1. hexagonal MoSi₂C₃ [P6₃mc], neutral C vacancy (VC) (next to 4 Si), 48-atom simulation cell, with respect to the elemental phases: SOGGA energy of formation 1.91 eV
2. tetragonal K₂MgCl₂I₂ [I4/mmm], neutral Mg vacancy (VMg), 35-atom simulation cell, with respect to the elemental phases: MACE-MPA-0 (machine-learned potential) energy of formation 3.62 eV
3. tetragonal PtPd₁₂Bi₃ [P4/mmm], neutral Pd vacancy (VPd) (site 1 of 5), 32-atom simulation cell, with respect to the elemental phases: PET-OMAD-S (machine-learned potential) energy of formation 1.60 eV
4. cubic NaBaHgSb [F4̄3m], neutral Ba vacancy (VBa), 32-atom simulation cell, with respect to the elemental phases: BLYP energy of formation 3.24 eV
5. LiSc2TaO6 [R3], neutral Sc vacancy (site 2 of 2), 70-atom cell, from the pure elements: MACE-MPA-0 (machine-learned potential) (remark: doubtful) energy of formation 11.09 eV
6. triclinic Mg₁₀LaPd₂ [P1̄], neutral Pd vacancy (VPd), 26-atom simulation cell, with respect to the elemental phases: PET-OMAD-S (machine-learned potential) energy of formation 2.27 eV
7. SrPt2Zn4 [P42/mnm], neutral Pt vacancy, 28-atom cell, from the pure elements: AM05 (remark: doubtful: it includes the strain energy of another functional's geometry) energy of formation 2.01 eV
8. CdZn5S3Se3 [R3], neutral Se vacancy, 24-atom cell, from the pure elements: DFT-r2SCAN energy of formation 3.15 eV
9. Ga4Al3P7 [Imm2], neutral P vacancy (site 1 of 4), 28-atom cell, from the pure elements: DFT-PBEsol energy of formation 3.67 eV
10. hexagonal Ca₂Cu₂PAs [P6̄m2], neutral Cu antisite on the Ca site (CuCa), 24-atom simulation cell, with respect to the elemental phases: PBEsol+D3 (remark: doubtful: it includes the strain energy of another functional's geometry) energy of formation 3.69 eV
11. TiTaCo2 [P4/mmm], neutral Ta vacancy, 32-atom cell, from the pure elements: MACE-MPA-0 (machine-learned potential) energy of formation 2.14 eV
12. hexagonal Pt₃Ni [P6̄m2], neutral Ni vacancy (VNi), 36-atom supercell, Pt-rich conditions: DFT-PBEsol energy of formation 1.12 eV